Calculated properties

Calculations on the reaction RuCl4* + AlH3* → AlH3Cl* + RuCl3* on Al/Ru-terminated RuAl(110) with rev-vdW-DF2 (remark: this method puts whole depositions too far uphill) yield a reaction energy (each species adsorbed separately) of 0.65 eV.
With rev-vdW-DF2, we obtain for the reaction PF* → F* + P* on Ni/Si-terminated NiSi(010) (axes b < a < c) (remark: not checked against measurements) a reaction energy (each species adsorbed separately) of -1.35 eV.
With r2SCAN+rVV10, we obtain for the etch step ClF3(g) → ClF (near the surface, with no covalent bond to it) + F (held as an anion, near the surface but with no covalent bond to it) + F (on the site's own Si), with the surface's Si-Si parted (the first reaction of ClF3 near the Si-Si dimer bond of (*Si)2(*SiCl)SiCl) on chlorine-passivated Si(100)-2×1 surface with one chlorine atom on each dimer atom (simulation cell of 1.18 nm²) (remark: not checked against measurements; the path was followed in a higher electronic state) a reaction energy (from the separated reactants to the product) of -0.84 eV.
Calculations on the reaction O-H* + TiCp(NMe2)3 → O-Ti(NMe2)3* + CpH (first ligand exchange) on hydroxylated (001) surface of anatase TiO₂, bearing 4.7 terminal OH groups per square nanometre (A = 1.28 nm² per surface cell) with HSE06-D3(BJ)//r2SCAN+rVV10 (remark: not checked against measurements) yield a reaction energy (from the separated reactants to the separated products) of -0.84 eV and a reaction energy (from the separated reactants to the separated products, at the best site found) of -1.19 eV.
With HSE06-D3(BJ)//r2SCAN+rVV10 with a CCSD(T) cluster correction, we obtain for the etch step (*N)2Si(OH)2 + H2O(g) → (*N)Si(OH)3 + *NH (H2O breaking the Si-N back bond; once the site has reacted with 1 H2O; the site also has a dative bond to *NH2) on β-Si₃N₄(0001) with 6.0 × 10¹⁴ OH/cm² and 6.0 × 10¹⁴ NH/cm² (simulation cell of 1.50 nm²) (remark: not checked against measurements; includes the relief of any strain from the step before; other bonds change too; the surface is metastable, as it has a lower form) a reaction energy (from the separated reactants to the product) of -1.57 eV.
Calculations on the reaction ZrCpCl2* → ZrCl2* + (Cp)* on Al-terminated D023-ZrAl3(110) with optB88-vdW//rev-vdW-DF2 (remark: this method puts whole depositions too far uphill) yield a reaction energy (each species adsorbed separately) of 0.80 eV.
Calculations on the surface reaction CH₂CH_ads → CH₂_ads + CH_ads on Ni₂Al₃(10-11), Al termination with rev-vdW-DF2 (remark: not checked against measurements) yield a reaction energy (each species adsorbed separately) of -1.19 eV.
Calculations on the reaction HCOOH* → COOH* + H* on Mo(321) precovered with 6.3 Br per nm² (1.11 nm² cell) with r2SCAN+rVV10//rev-vdW-DF2 (remark: not checked against measurements) yield a reaction energy (each species adsorbed separately) of -0.62 eV.
With rev-vdW-DF2//r2SCAN+rVV10, we obtain for the reaction O-H* + O-SiH2Me* → (O)2SiHMe* + H2 (later ligand exchange; following O-H* + SiH3Me → O-SiH2Me* + H2; the grafted Si is bonded to one O of the surface) on amorphous SiO₂ with 4.1 OH groups per square nanometer (A = 1.45 nm² per surface cell) (remark: not checked against measurements; one patch of a glass that a learned potential made) a reaction energy (to the separated products) of -0.66 eV, a reaction energy (to the adsorbed products, before desorption) of -0.71 eV and a desorption energy of the gaseous product of 0.05 eV.
With RPBE//rev-vdW-DF2, we obtain for N₂O(ads) → NO(ads) + N(ads) on Ir(111) at an O precoverage of 9.7 nm⁻² (in-plane cell area 1.03 nm²) (remark: not checked against measurements; the layer rearranges into a higher form than its reference, and a lower one may exist; the search may have missed a lower arrangement of the layer) a reaction energy (each species adsorbed separately) of 1.13 eV.
Calculations on the reaction Si-N + H2 → Si-H + H-N of one molecule with one Si-N bond in hydrogenated amorphous silicon carbonitride (SiCN:H) with 21% H (modelled as Si46N32C26H28) (at one 1.84 Å bond picked for a low product, with the attacked Si bonded to 1 N and 3 C, and the leaving N to 3 Si at angles of 84° and 132° to the bond) with PBE0-D3(BJ) on r2SCAN+rVV10 geometries (remark: the same calculation in r2SCAN+rVV10 missed its lab check on reaction energies; the glass is a bond-switching model; this glass's gap and easiest reactions may be those of defects) yield a reaction energy (from the free gas and the empty glass, negative if favourable) of -1.03 eV.
With rev-vdW-DF2, we obtain for the BH₃* → BH₂* + H* step on ruthenium(10-15) carrying 2.4 preadsorbed N,N'-dimethylacetamidinate (Me-amd) ligands per nm² (1.69 nm² cell, Me-amd: N,N'-dimethylacetamidinate) (remark: not checked against measurements) a reaction energy (each species adsorbed separately) of -0.33 eV.
Calculations on the reaction H(g) + SiH3* → SiH2* + H2(g) (abstraction by a radical) at a surface Si atom on 3C-SiC(001)-2×1 with H on all other surface sites (H* on an Si next to the site, 1.52 nm² cell) with RPBE//r2SCAN+rVV10 (remark: not checked against measurements) yield a reaction energy (from the separated reactants to the separated products) of -0.89 eV, a reaction energy (from the separated reactants to the adsorbed products, before desorption) of -0.89 eV and a desorption energy of the gaseous product of 0.00 eV.
Calculations on the reaction Co(Me-amd)2* + H* → Co(Me-amd)* + HMe-amd* on Co/Si-terminated CoSi2(110) (HMe-amd: N,N'-dimethylacetamidine, Me-amd: N,N'-dimethylacetamidinate) with RPBE//rev-vdW-DF2 (remark: this method puts whole depositions too far uphill) yield a reaction energy (each species adsorbed separately) of -2.82 eV.
With r2SCAN+rVV10, we obtain for the etch step *InCl + HCl(g) → *InCl-Cl + H (on 1 As) (HCl splitting its H-Cl bond; once the site has reacted with 1 HCl) on bare In0.5Ga0.5As(110) (1.46 nm² cell) (remark: not checked against measurements; other bonds change too; the alloy is an ordered stand-in; the product isn't quite the equation's) a reaction energy (from the separated reactants to the product) of -1.06 eV.
With optB88-vdW//rev-vdW-DF2, we obtain for the reaction CCC* → C2* + C* on Al/Cu-terminated η2-CuAl(001) (axes b < c < a) (remark: not checked against measurements) a reaction energy (each species adsorbed separately) of -0.13 eV.